compound, system, functional, remark, detachment energy of hydrogen as a free atom when the Fermi level lies at the valence band edge of amorphous InGaZnO4 [eV], "energy required to remove the H atom to a free atom, with the Fermi level at midgap of amorphous InGaZnO4 [eV]", detachment energy of hydrogen as a free atom when the Fermi level lies at the conduction band edge of amorphous InGaZnO4 [eV]
Al substituting for Ga together with added H near the amorphous SiO2/amorphous InGaZnO4 interface (structural model 2), "in the amorphous InGaZnO4, 4.1 Å away from interface 1", HISS, one site in one model; not checked against measurements, 5.92, 4.15, 2.37